Calculated properties

According to ωB97M-V//r2SCAN+rVV10, tetraisopropoxohafnium adsorbed on a full inhibitor layer of acetic acid (bound by AcOH + OH* → C2H3O2* + H2O; 3.4 per nm²), less one molecule per cell, on amorphous SiO2 surface bearing 4.1 OH groups per nm² (surface cell area 1.45 nm²) (remark: not checked against measurements; one patch of a glass that a learned potential made; the slab has a lower form) has a molecular adsorption energy (negative if bound) of -1.90 eV.
At the r2SCAN+rVV10 level, (benzene)(1,3-cyclohexadiene)ruthenium adsorbed on a full inhibitor layer of butanethiol (bound by BuSH → C4H9S* + ½ H2; 5.6 per nm²) on bare TiN(100) surface (surface cell area 1.78 nm²) (remark: not checked against measurements; its electronic state is in doubt; the reference layer relaxed to a lower form) shows a molecular adsorption energy (negative if bound) of -0.47 eV.
At the r2SCAN+rVV10 level, HfCl4 adsorbed on a full inhibitor layer of trimethoxy(propyl)silane (bound by Si(nPr)(OMe)3 → SiC6H15O3* + ½ H2; 1.9 per nm²) on clean ruthenium (0001) surface (surface cell area 1.57 nm²) (remark: not checked against measurements) shows a molecular adsorption energy (negative if bound) of -0.97 eV.
According to r2SCAN+rVV10, tetrakis(dimethylamido)hafnium adsorbed on a full inhibitor layer of methanethiol (bound by MeSH → CH3S* + ½ H2; 8.1 per nm²) on clean tungsten (110) surface (surface cell area 1.48 nm²) (remark: not checked against measurements) has a molecular adsorption energy (negative if bound) of -0.80 eV.
At the r2SCAN+rVV10 level, H2O adsorbed on a full inhibitor layer of bis(dimethylamino)dimethylsilane (bound by SiMe2(NMe2)2 → SiC6H17N2* + ½ H2; 2.0 per nm²) on clean molybdenum (110) surface (surface cell area 1.54 nm²) (remark: this method missed its lab check on layers' densities and losses; includes a rearrangement of the surface) shows a molecular adsorption energy (negative if bound) of -0.40 eV.
At the ωB97M-V//r2SCAN+rVV10 level, MoO2Cl2 adsorbed on a full inhibitor layer of ethanol (bound by EtOH + OH* → C2H5O* + H2O; 4.5 per nm²), less one molecule per cell, on hydroxylated monoclinic ZrO2(-111), with 4.5 bridging OH per nm² (1.33 nm² cell) (remark: not checked against measurements; includes a rearrangement of the surface) shows a molecular adsorption energy (negative if bound) of -2.36 eV.
According to r2SCAN+rVV10, H2 adsorbed on a full inhibitor layer of acetylacetone (enol) (bound by Hacac + OH* → C5H7O2* + H2O; 3.6 per nm²) on amorphous Al2O3 surface bearing 7.2 OH groups per nm² (surface cell area 1.11 nm²) (remark: this method missed its lab check on layers' densities and losses; one patch of a glass that a learned potential made; the slab has a lower form) has a molecular adsorption energy (negative if bound) of -0.14 eV.
At the HSE06-D3(BJ)//r2SCAN+rVV10 level, MoO2Cl2 adsorbed on a full inhibitor layer of acetylacetone (enol) (bound by Hacac + OH* → C5H7O2* + H2O; 3.3 per nm²) on amorphous HfO2 surface bearing 6.7 OH groups per nm² (surface cell area 1.19 nm²) (remark: not checked against measurements; one patch of a glass that a learned potential made) shows a molecular adsorption energy (negative if bound) of -0.79 eV.